Computed values

Compound & Space group & Case & Functional & DOS within ~0.4 eV of EF [states/eV per atom] \\
\hline
ScTlCu2O4 & P-3m1 & 1 + 1 superlattice & LDA & 0.506 \\
θ-TaN & P-6m2 & - & r²SCAN & 0.040 \\